First-principles data

monoclinic ThTe2I2 [C2/m] | DFT-HSE06 | theoretical band-gap energy: 1.48 eV
orthorhombic Mg5ZnO6 [Amm2], neutral vacancy on the Mg sublattice (site 2 of 5), 48-atom cell | revPBE+D3(BJ) (remark: doubtful: the moment doesn't fit the electron count, so bands are partly filled on this k-mesh) | M_tot per cell: 1.11 Bohr magnetons | maximum atom-resolved spin moment: 0.200 Bohr magnetons
cubic Nb2Cd3P4 [P-43m] | LAK | near-Fermi-level density of states (DOS, window half-width ≈ 0.4 eV): 0.557 states/eV per atom
trigonal Cr5P4I4 [P3m1], Te incorporated on the I sublattice (3-fold site), 1 in 8 | DFT-PBEsol | substitution energy E_sub: 0.56 eV
orthorhombic La3ThZn2 [Fmm2] | DFT-r2SCAN | average distance from La to its 15 nearest neighbors: 3.680 Å
cubic CsRbPtI6 [F-43m] | SevenNet-0+D3(BJ) (machine-learned potential) | bulk elastic modulus: 13 GPa
orthorhombic Ga2AlAsSb2 [Imm2], Sn incorporated on the Al sublattice, 1 in 5 | DFT-PBEsol | substitution energy E_sub: 1.07 eV
orthorhombic Si6C5Ge [Pmm2] | DFT-r2SCAN | volume: 11.6 Å^3/atom